La5Cu4P4O4Cl2 [I4/mmm], neutral Cl-on-Cu antisite, 38-atom cell by vdW-DF3-opt1 (remark: doubtful: the cell, or its vacuum, may be too small for this result) -> DOS within ~0.4 eV of E$_F$ 0.165 states/eV per atom
A15 Nb$_3$Pt [Pm-3n], Cr dopant on a Nb site (Cr$_\text{Nb}$), 1 in 24 by r²SCAN+rVV10 -> DOS within ~0.4 eV of E$_F$ 0.979 states/eV per atom, spin polarisation of the electronic states near the Fermi level 3.53 %, total magnetization of the cell 3.204 μ_B, maximum local spin moment 2.857 μ_B
Zr2PdNiGe4 [Pm] by r²SCAN+rVV10 -> DOS within ~0.4 eV of E$_F$ 0.358 states/eV per atom
BaRhCu$_2$ [R3m], neutral vacant Ba site (Va$_\text{Ba}$), 32-atom cell by r2SCAN (remark: doubtful: the average over energy may be far from the value at the Fermi level itself, and can even change the other way) -> DOS within ~0.4 eV of E$_F$ 0.520 states/eV per atom
AlB2N2P [P3m1] by TASK (remark: doubtful: the k-mesh, or the interpolation on it, may be too coarse) -> DOS within ~0.4 eV of E$_F$ 0.055 states/eV per atom
CeGa$_2$ [P6/mmm], neutral vacant Ga site (Va$_\text{Ga}$), 24-atom cell by PBEsol -> DOS within ~0.4 eV of E$_F$ 3.429 states/eV per atom, spin polarisation of the electronic states near the Fermi level 39.15 %, total magnetization of the cell 3.962 μ_B, maximum local spin moment 0.491 μ_B
CuPt-type PdAg, neutral vacant Ag site (Va$_\text{Ag}$), 32-atom cell by HSE06 -> DOS within ~0.4 eV of E$_F$ 0.346 states/eV per atom
YPdZnGe$_2$ [I-4m2], Si dopant on a Ge site (Si$_\text{Ge}$), 1 in 10 by HSE06 -> DOS within ~0.4 eV of E$_F$ 0.177 states/eV per atom
δ-Pd$_2$Al$_3$ by HISS -> DOS within ~0.4 eV of E$_F$ 0.192 states/eV per atom
ZrNbSnS$_6$ [P3m1] by OFR2 -> DOS within ~0.4 eV of E$_F$ 0.270 states/eV per atom
Y$_2$RuNi [P4/mmm], Hf dopant on an Y site (Hf$_\text{Y}$), 1 in 16 by r2SCAN -> DOS within ~0.4 eV of E$_F$ 0.465 states/eV per atom
B2 TiCo, Cr dopant on a Ti site (Cr$_\text{Ti}$), 1 in 16 by r2SCAN -> DOS within ~0.4 eV of E$_F$ 0.575 states/eV per atom, spin polarisation of the electronic states near the Fermi level 63.64 %, total magnetization of the cell 16.58 μ_B, maximum local spin moment 2.939 μ_B